Crystal; Symmetry; Method; Calculated bandgap energy [eV]; experiment
Mg₁₅Sc₄Y; No. 123; DFT (r2SCAN); 0.00; -
CeLaRb₂Te₄; No. 10; hybrid DFT (HSE06); 2.25; -
W₂Ba₃O₉; No. 166; hybrid DFT (HSE06); 4.15; -
OsAcCaO₆; No. 149; DFT (r2SCAN); 0.00; -
Na2CdTiO4; I-4; hybrid DFT (HSE06); 4.35; -
Rb₅CsH₆; No. 12; hybrid DFT (HSE06); 3.72; -
Pt₂Ba₂Sb; No. 15; r²SCAN+rVV10; 0.00; -
Y₂LaNa₃Te₆; No. 12; hybrid DFT (HSE06); 1.92; -
AlZnPd₂Sr₂; No. 72; DFT (r2SCAN); 0.00; -
CsLiRuF6; P312; DFT (r2SCAN); 0.72; -
UGeTe; No. 139; hybrid DFT (HSE06); 0.00; -
Sr3CaSb2; Immm; hybrid DFT (HSE06); 0.29; -
BaLaCuTeSe2; Cmcm; hybrid DFT (HSE06); 1.68; -
PbO; Pmn21; hybrid DFT (HSE06); 2.58; PbO (α-PbO litharge, tetragonal, P4/nmm): band gap = 1.92 eV
AgCsF₃; No. 140; hybrid DFT (HSE06); 1.97; -
Zn₂Au₃Pd₃; No. 189; DFT (r2SCAN); 0.00; -
copper antimony disulfide (CuSbS₂); No. 9; hybrid DFT (HSE06); 1.61; CuSbS2 (phase not stated): band gap = 1.55 eV (300 K, indirect, optical absorption)
RuNb₂Si₂; No. 12; hybrid DFT (HSE06); 0.00; -
AuNbS2; P-6m2; hybrid DFT (HSE06); 0.10; -
NpPb₂LiTe₄; No. 10; hybrid DFT (HSE06); 1.25; -
Mg₂CaSrF₈; No. 82; hybrid DFT (HSE06); 9.15; -
C8H7Br2NO; P21/c; hybrid DFT (HSE06); 2.94; -
SrMnPF; P4/nmm; hybrid DFT (HSE06); 1.91; -
ZrHf₅N₄; No. 12; hybrid DFT (HSE06); 0.00; -
C₁₄H₁₆MnN₂O₆; No. 14; hybrid DFT (HSE06); 3.29; -
CsCu3Zn2V2O10Cl; C2; hybrid DFT (HSE06); 3.21; -
SnZnK₂O₄; No. 82; DFT (r2SCAN); 2.35; -
Ag₂TeS₃; No. 15; DFT (r2SCAN); 0.00; -
Ga₂AuLiTe₄; No. 82; hybrid DFT (HSE06); 1.50; -
PtPd₄Ta; No. 12; DFT (r2SCAN); 0.00; -
Tl2PbUBr8; P-1; r²SCAN+U; 1.65; -
PdHgRb₂F₆; No. 225; hybrid DFT (HSE06); 2.40; -